Simulation summary

We ran r2SCAN on a Ga atom (neighbours O at 1.85, 1.86 and 1.92 Å; nearest metal In at 3.16 Å; 1.8 Å from the defect) with the most spin in its sphere at an O vacancy (charge +1; the missing O was bonded to 2 In and 1 Ga; nearest metals Ga at 1.8 Å, In at 2.5 Å, In at 2.6 Å, Ga at 2.9 Å and In at 3.6 Å) in amorphous In-Ga mixed oxide with a molar In-to-Ga ratio of 3:1 (remark: not checked against measurements; a learned potential made the glass; it may ionize in a larger cell; this method's Ga and In couplings were 30 to 70% too small in two measured radicals; the isotropic part lacks core polarization; this form is never the stable one in HSE06) and found that its isotropic component of the ⁶⁹Ga hyperfine coupling tensor is 2199 MHz, its ⁶⁹Ga principal hyperfine coupling (smallest in magnitude) is 2129 MHz, its ⁶⁹Ga hyperfine coupling A_yy (intermediate-magnitude principal value) is 2131 MHz and its principal value of A(⁶⁹Ga) with the largest magnitude is 2338 MHz. When a Ga atom (neighbours O at 1.89, 1.91, 1.94, 2.00 and 2.04 Å; nearest metal Zn at 2.99 Å; 4.45 Å from the defect) at an O vacancy (charge +1; the missing O was bonded to 2 Ga and 1 Zn; nearest metals Ga at 1.6 Å, Zn at 2.0 Å, Ga at 2.5 Å, Ga at 2.8 Å and Ga at 3.2 Å) in amorphous Ga-Zn mixed oxide with a molar Ga-to-Zn ratio of 5:1 is calculated with LAK on r2SCAN geometries (remark: not checked against measurements; a learned potential made the glass; the isotropic part lacks core polarization; this form is never the stable one in HSE06), the isotropic component of the ⁶⁹Ga hyperfine coupling tensor is 107 MHz, the ⁶⁹Ga principal hyperfine coupling (smallest in magnitude) is 104 MHz, the ⁶⁹Ga hyperfine coupling A_yy (intermediate-magnitude principal value) is 105 MHz and the principal value of A(⁶⁹Ga) with the largest magnitude is 113 MHz.